HISS run on gold copper germanide (Au4Cu4Ge) (I4/mmm, no. 139), (001) slab, 5.7-Å-thick slab finished: calculated band-gap energy = 0.00 eV
DFT-HSE06 run on dinickel silicide, (100) thin film, around 8 angstroms thick, outermost nickel swapped out for cobalt finished: calculated band-gap energy = 0.00 eV